First-principles data

With optB88-vdW, we obtain for the (100) surface plane of CoNiCu (Imm2, #44) (3.7 Å film) a density of electronic states g(E) within roughly 0.2 eV on either side of the Fermi level of 1.333 states/eV per atom, a near-EF spin polarization of -76.32 % and a maximum spin magnetic moment on a single atom of 1.858 Bohr magnetons.
Calculations on the (11-20) surface of CoZnAsBr (R3m) (5.3 Å film) with DFT-PBEsol yield a density of electronic states g(E) within roughly 0.2 eV on either side of the Fermi level of 0.772 states/eV per atom.
With DFT-r2SCAN, we obtain for Ta2NbP3 (P-62m) a density of electronic states g(E) within roughly 0.2 eV on either side of the Fermi level of 0.161 states/eV per atom.
Calculations on a (001) surface slab of HfC (about 12 Å thick) with DFT-PBEsol yield a density of electronic states g(E) within roughly 0.2 eV on either side of the Fermi level of 0.147 states/eV per atom.
With PBE+D4, we obtain for the (110) surface plane of B1 InN (21.4 Å film) a density of electronic states g(E) within roughly 0.2 eV on either side of the Fermi level of 0.087 states/eV per atom.
Calculations on the (11-20) surface plane of WC-type NbN (14.6 Å film) with r2SCAN+rVV10 yield a density of electronic states g(E) within roughly 0.2 eV on either side of the Fermi level of 0.326 states/eV per atom.
With DFT-r2SCAN, we obtain for ordered Zr0.5Ti0.5Si2 (F222, #22) a density of electronic states g(E) within roughly 0.2 eV on either side of the Fermi level of 0.329 states/eV per atom.
With DFT-PBE, we obtain for the (110) surface plane of TiTaRuCo (P4mm, #99) (8.7 Å film) a density of electronic states g(E) within roughly 0.2 eV on either side of the Fermi level of 0.842 states/eV per atom, a near-EF spin polarization of 22.67 % and a maximum spin magnetic moment on a single atom of 1.160 Bohr magnetons.
Calculations on the (110) surface of RuNiCu (I4mm) (9.1 Å film) with DFT-r2SCAN yield a density of electronic states g(E) within roughly 0.2 eV on either side of the Fermi level of 1.349 states/eV per atom.
With DFT-r2SCAN, we obtain for a (0001) surface slab of Ag (about 10 Å thick, with Al for the outermost Ag) a density of electronic states g(E) within roughly 0.2 eV on either side of the Fermi level of 0.318 states/eV per atom.
With WC, we obtain for Cd (I4/mmm, #139) a density of electronic states g(E) within roughly 0.2 eV on either side of the Fermi level of 0.309 states/eV per atom and an average Fermi velocity of 14.27 10⁵ m/s.
With DFT (LDA), we obtain for a (101) film of SrNi2As2 (about 8 Å thick (on the ordered crystal's own axes), with Ge for the outermost As) a density of electronic states g(E) within roughly 0.2 eV on either side of the Fermi level of 0.450 states/eV per atom.